Simulation summary

| Formula | Symmetry | System | observed | Method | Remark | Result |
|---|---|---|---|---|---|---|
| pseudowollastonite-type strontium metasilicate | - | - | density 3.65 g/cm³ (monoclinic) | r2SCAN+rVV10 | - | density 3.69 g/cm³; energy above competing phases -45 meV/atom; cohesive energy 6.37 eV/atom |
| Ca2Pt3Ga | R-3m | neutral v_{Pt} | - | r²SCAN | - | change of the net moment by a vacancy 0.00 μB |
| Nb3WSe8 | Cm | compare: mixture | - | PBEsol against the same mixture relaxed again | - | energy in PBEsol above the mixture of its competing phases 6 meV per atom |
| NaCl-type lithium bromide | - | neutral v_{Li} | - | r²SCAN | - | change of the net moment by a vacancy 0.00 μB |
| ScTaN2 | R-3m | - | - | r²SCAN | - | density 9.75 g/cm³; energy above competing phases 149 meV/atom; cohesive energy 7.09 eV/atom; states at Fermi level 0.31 per eV per atom |
| NaCl-type barium polonide | - | - | - | HSE06 | - | formation energy -1.84 eV/atom |
| VCo2Ga4 | R-3m | - | - | r²SCAN | - | volume 13.5 Å³/atom |
| Ge4As2Te7 | R-3m | - | - | r2SCAN+rVV10 | - | calculated band gap 0.14 eV |
| Ac3InS6 | Cmc21 | - | - | r2SCAN+rVV10 | - | formation energy -2.12 eV/atom |
| stannite CZGeSe | - | - | Cu2ZnGeSe4 (phase not stated): band gap 1.6 eV (direct) | HSE06 | - | calculated band gap 0.88 eV |
| (101)-oriented calcium metatantalate surface | Pmma | - | - | r²SCAN | about 0.4 eV less on a face of like energy | semilocal electron affinity 3.43 eV; semilocal ionisation energy 6.73 eV |
| Bi2FeO6 | P42/mnm | - | - | r2SCAN+U | - | bulk modulus 156 GPa |
| Zn2SnS4 | I-4 | - | - | r2SCAN+rVV10 | - | volume 21.9 Å³/atom |
| Cr3Si-type Nb3Pt | - | - | - | PBEsol | - | magnetic moment 0.00 μB/atom |
| (10-10)-oriented LiMgPt2Al2 surface | P-3m1 | - | - | r²SCAN | - | surface energy 1.24 J/m2 |
| K4SeBr2 | I41/amd | - | - | r2SCAN+rVV10 | - | formation energy -1.64 eV/atom |